First-principles data

| formula | space group | system | functional | remark | principal ²⁷Al hyperfine value (smallest in size) [MHz] | principal ²⁷Al hyperfine value (middle in size) [MHz] | principal ²⁷Al hyperfine value (largest in size) [MHz] |
|---|---|---|---|---|---|---|---|
| wurtzite AlN | P63mc | K on Al's site, charge +1, spin 3/2, about C3v symmetry, nucleus: Al with 4 N at 1.86 to 1.91 Å, 1.91 Å from the atom with the most spin, mean of 3 alike | HSE06 | a state with opposed spins is lower; the ground state is unsure; the isotropic part lacks core polarization | -7.08 | -7.79 | -7.89 |
| α-Al2O3 | R-3c | interstitial Ir, charge +2, spin 1/2, about Ci symmetry, nucleus: Al with 6 O at 1.81 to 1.99 Å, 3.75 Å from the atom with the most spin, mean of 2 alike | HSE06 | the isotropic part lacks core polarization | 7.23 | 7.52 | 11.3 |